sodium scandium neptunium oxide NaScNp2O8 [Cmmm]
functional: r2SCAN+U
theoretical direct band gap: 1.88 eV
bandgap calculated with spin–orbit coupling (SOC): 1.51 eV

scandium indium chromium fluoride ScInCrF6 [C2]
functional: HSE06
theoretical direct band gap: 4.20 eV

silver cobalt bromide AgCo2Br6 [C2/c]
functional: r2SCAN+U+rVV10
theoretical direct band gap: 0.33 eV

Ba3PoO6 [P21/c]
functional: HSE06
theoretical direct band gap: 3.47 eV
bandgap calculated with spin–orbit coupling (SOC): 3.32 eV
theoretical smallest direct gap including spin–orbit coupling (SOC): 3.52 eV

rubidium barium manganese fluoride RbBa2Mn2F11 [I4/mmm]
functional: HSE06
theoretical direct band gap: 3.75 eV

barium palladium iridium oxide Ba2PdIrO6 [C2/m]
functional: HSE06
theoretical direct band gap: 1.78 eV

sodium mercury gold sulfide NaHgAuS2 [Pccm]
functional: HSE06
theoretical direct band gap: 2.81 eV
bandgap calculated with spin–orbit coupling (SOC): 2.52 eV
theoretical smallest direct gap including spin–orbit coupling (SOC): 2.78 eV

C5H5CuN4 [Pca21]
functional: HSE06
theoretical direct band gap: 3.06 eV
bandgap calculated with spin–orbit coupling (SOC): 3.02 eV

calcium magnesium germanide CaMgGe [P4/nmm]
functional: HSE06
theoretical direct band gap: 0.55 eV
bandgap calculated with spin–orbit coupling (SOC): 0.44 eV

intermetallic Y3Ag3Bi4 [I-43d]
functional: HSE06
theoretical direct band gap: 1.07 eV
bandgap calculated with spin–orbit coupling (SOC): 0.62 eV
theoretical smallest direct gap including spin–orbit coupling (SOC): 0.77 eV

Na5CuF8 [Cmmm]
functional: r2SCAN
theoretical direct band gap: 2.31 eV

Ag2TiGeO5 [Cmc21]
functional: r2SCAN
theoretical direct band gap: 1.39 eV

rubidium silver vanadium chloride RbAg2VCl8 [P-1]
functional: HSE06
theoretical direct band gap: 0.71 eV

zinc indium selenide Zn3In2Se6 [R3]
functional: r2SCAN+rVV10
theoretical direct band gap: 1.39 eV

Am4O4S3 [Amm2]
functional: HSE06
theoretical direct band gap: 1.71 eV

strontium rhodium nitride Sr3RhN3 [P63/m]
functional: HSE06
theoretical direct band gap: 0.09 eV

SrCaAsI [R3m]
functional: HSE06
theoretical direct band gap: 2.42 eV
bandgap calculated with spin–orbit coupling (SOC): 2.05 eV
theoretical smallest direct gap including spin–orbit coupling (SOC): 2.39 eV

sodium thallium iron bromide NaTlFe2Br8 [C2/m]
functional: HSE06
theoretical direct band gap: 2.85 eV
bandgap calculated with spin–orbit coupling (SOC): 2.74 eV

Ag8SiSe6 [Pmn21]
functional: r2SCAN
theoretical direct band gap: 0.55 eV

In6TeO12 [R-3]
functional: GW (G0W0@r2SCAN)
theoretical direct band gap: 3.20 eV
Z(VBM): 0.77
quasiparticle renormalization factor Z at the CBM: 0.83
bandgap calculated with spin–orbit coupling (SOC): 3.20 eV
theoretical smallest direct gap including spin–orbit coupling (SOC): 3.20 eV

Li2In2Te3S [C2]
functional: r2SCAN+rVV10
theoretical direct band gap: 1.88 eV
bandgap calculated with spin–orbit coupling (SOC): 1.74 eV

potassium lithium manganese chloride K2LiMnCl5 [Cmc21]
functional: HSE06
theoretical direct band gap: 5.39 eV

SrLaSe2F [P4/nmm]
functional: HSE06
theoretical direct band gap: 0.75 eV
bandgap calculated with spin–orbit coupling (SOC): 0.62 eV
theoretical smallest direct gap including spin–orbit coupling (SOC): 0.62 eV

thulium yttrium indium telluride Tm2YIn3Te6 [C2/m]
functional: HSE06
remark: 4f levels left out
theoretical direct band gap: 0.83 eV